First-principles data

Within r2SCAN meta-GGA, Ba4 Er1 O12 Ru3 [Cm, No. 8] is found to have an energy separation to the next valence band of the same spin of 0.23 eV. Within r2SCAN meta-GGA, Bi1 Ir1 O8 Sc2 [Cmmm, No. 65] is found to have an energy separation to the next valence band of the same spin of 0.18 eV. Fr1 Gd1 Te3 Zn1 [Cmcm, No. 63] was studied in r2SCAN+rVV10, where its energy separation to the next valence band of the same spin equals 0.09 eV. Ce1 Ni1 O8 P2 [P-3m1, No. 164] was studied in r2SCAN+U, where its energy separation to the next valence band of the same spin equals 0.00 eV.